RPBE//r2SCAN+rVV10 predicts that the removal of one surface atom as SiCl4(g) on (0001) face of β-Si3N4 (6.0 NH2 + 6.0 NH per nm²) after adsorption of 5.3 HCl per nm² (1.50 nm² surface cell) (remark: not checked against measurements; an upper bound) has a ΔE_removal at the most favorable site found, with any ligands drawn from the surface of 4.69 eV.